First-principles data

formula  space group  theory  shear modulus μ [GPa]  modulus of elasticity in tension [GPa]
Ni5O5·H2O  P-1  r²SCAN+U+rVV10  63  160
W7Mo8Co  Pm-3m  r2SCAN  134  347
LiV3Mo6N12  P21/c  PBEsol  162  404
BaZr3O4N2  C2/m  r2SCAN  44  112
KMn3CuAs3  P4mm  r2SCAN  19  49
Ni(OH)F  R3m  r²SCAN+U+rVV10  21  58
TiTa2N3  R-3m  r2SCAN  204.6  510
orthorhombic La2CoO4  -  r²SCAN+U  62  162
AgSbTe  P-1  r²SCAN+rVV10  11  29
FeO2  P42/mnm  r²SCAN+U  68  177
VCrMn4Co6B6  Amm2  r2SCAN  151  374
AlV2O4  P4_122  r²SCAN+U  75  200